DFT results

With r2SCAN+rVV10, we obtain for a freestanding (011)-oriented monoclinic ZrO2 (P21/c) thin film with a thickness of 8 cation layers (H2O adsorbed on both faces, 2 per 38 Å² on each) (remark: not checked against measurements) a surface stress f_xx (x along the 5.13 Å cell edge, tensile > 0) of -1.29 N/m, a transverse surface stress (90° to the 5.13 Å cell axis, tensile > 0) of -0.02 N/m and a magnitude of the surface stress f_xy (x along the 5.13 Å cell edge) of 0.66 N/m.

With r2SCAN+rVV10, we obtain for a free-standing (100)-oriented film of polar orthorhombic HfO2 (Pmn21, 5 cation layers thick) (pristine surface, indexed using lattice parameters 3.4, 5.1 and 3.8 Å) (remark: not checked against measurements) a surface stress f_xx (x along the 5.13 Å cell edge, tensile > 0) of 0.31 N/m, a transverse surface stress (90° to the 5.13 Å cell axis, tensile > 0) of 3.57 N/m and a magnitude of the surface stress f_xy (x along the 5.13 Å cell edge) of 1.66 N/m.